| compound | theory | remark | result |
|---|---|---|---|
| Sigma-3 (441)/(225)[1-10] asymmetric tilt grain boundary in face-centered cubic Al | RPBE | the same calculation in r2SCAN missed its lab check | grain boundary energy 0.208 J/m² |
| the reaction AlH2Cl* → AlH2* + Cl* on Al-terminated γ-TiAl(110) | RPBE//rev-vdW-DF2 | this method puts whole depositions too far uphill; a bond is so stretched that an adsorbate may be little more than its pieces | reaction energy (each species adsorbed separately) 0.44 eV |